Simulation summary

With HSE06 on r2SCAN geometries, we obtain for an O vacancy (charge +1; the missing O was bonded to 3 In and 1 Zn; nearest metals Zn at 1.8 Å, In at 2.2 Å, In at 2.4 Å, In at 2.5 Å and Zn at 3.0 Å) in a-InGaZnO4 (remark: not checked against measurements; a learned potential made the glass; this form is never the stable one in HSE06) a root-mean-square width of the entire electron spin resonance spectrum arising from indium, gallium and hydrogen hyperfine interactions of 79.0 mT, an rms width of the whole ESR spectrum from In, Ga and H hyperfine coupling with the dominant nucleus omitted of 14.7 mT and a spin PR (fraction of the ~170-atom supercell) of 0.059.